The reaction MoO2Br2 → MoO2Br* + Br* (opening one of the surface's Si-Si bonds) on Si(100)-(2×1), with one H on each dimer atom (1.18 nm² cell) was studied in optB88-vdW//r²SCAN+rVV10 (remark: not checked against measurements), where its reaction energy (from the separated reactants to the adsorbed products) equals 0.00 eV.
Within RPBE//rev-vdW-DF2, CH2CCH* + O* -> CHCCH* + OH* on W (110) (remark: not checked against measurements) is found to have a reaction energy (each species adsorbed separately) of 1.21 eV.
the reaction Ir(cod)* → Ir* + cod* on Ir(111) (cod: 1,5-cyclooctadiene) was studied in optB88-vdW//rev-vdW-DF2 (remark: this method puts whole depositions too far uphill), where its reaction energy (each species adsorbed separately) equals 1.45 eV.
Mo(OH)Cl4* + H* -> MoCl4* + H2O* on Mo (110) was studied in rev-vdW-DF2 (remark: this method puts whole depositions too far uphill), where its reaction energy (each species adsorbed separately) equals 0.41 eV.
Within r²SCAN+rVV10//rev-vdW-DF2, the reaction H2* → 2 H* on Ru(0001) precovered with 2.9 tmm per nm² (1.02 nm² cell, tmm: trimethylenemethane) (remark: not checked against measurements; an adsorbed state may be short-lived) is found to have a reaction energy (each species adsorbed separately) of -0.62 eV.
the reaction Ir(acac)2* → Ir(CH3C(O)CHC(CH2)O)(acac)* + H* on Al/Ir-terminated IrAl(110) (acac: acetylacetonate) was studied in optB88-vdW//rev-vdW-DF2 (remark: this method puts whole depositions too far uphill), where its reaction energy (each species adsorbed separately) equals -0.54 eV.
The reaction O-[C3H9Si]* + MoOF4 → O-MoOF3* + [C3H9Si]F at a full inhibitor layer of (dimethylamino)trimethylsilane (bound by SiMe3(NMe2) + H* → SiC3H9* + C2H7N; 2.7 per nm²), less one molecule per cell, on amorphous Al2O3 with 7.2 OH per nm² (1.11 nm² cell) was studied in r²SCAN+rVV10 (remark: not checked against measurements; one patch of a glass that a learned potential made; the slab has a lower form), where its reaction energy (from the separated reactants to the adsorbed products) equals -1.77 eV and its reaction energy (from the separated reactants to the separated products) equals -0.99 eV.
The reaction RuO4 → RuO3* + O* at a full inhibitor layer of HCOOH (bound by HCOOH → CHO2* + ½ H2; 5.6 per nm²) on clean TiN (100) facet (supercell area of 1.78 nm²) was studied in r²SCAN+rVV10 (remark: not checked against measurements; a product has no bond to the surface, and might desorb), where its reaction energy (from the separated reactants to the adsorbed products) equals -0.28 eV.
N2(a) → 2 N(a) on MoSi2(112) (tetragonal, Si termination) was studied in optB88-vdW//rev-vdW-DF2 (remark: not checked against measurements; the surface itself rearranges), where its reaction energy (each species adsorbed separately) equals -1.82 eV.
The reaction O-[C3H9Si]* + Hf(NMe2)4 → O-Hf(NMe2)3* + [C3H9Si]NMe2 (Hf(NMe2)4 = tetrakis(dimethylamido)hafnium) at a full inhibitor layer of (dimethylamino)trimethylsilane (bound by SiMe3(NMe2) + H* → SiC3H9* + C2H7N; 2.0 per nm²), less one molecule per cell, on β-phase Si3N4(0001) covered by 6.0 OH and 6.0 NH per nm² (supercell area of 1.50 nm²) was studied in HSE06-D3(BJ)//r²SCAN+rVV10 (remark: not checked against measurements; the separated products may be too high; the slab has a lower form), where its reaction energy (from the separated reactants to the separated products) equals -0.69 eV.
the reaction BC* → B* + C* on Ni/Si-terminated NiSi(111) was studied in rev-vdW-DF2 (remark: not checked against measurements; the surface itself rearranges), where its reaction energy (each species adsorbed separately) equals 0.13 eV.
Within RPBE//r²SCAN+rVV10, the reaction OctPO3H2 → C8H18O3P* + H* (by O-H scission; OctPO3H2 = octylphosphonic acid) on bare Cu(111) (1.48 nm² cell) (remark: not checked against measurements) is found to have a reaction energy (from the separated reactants to the adsorbed products, with the surface annealed) of 0.72 eV.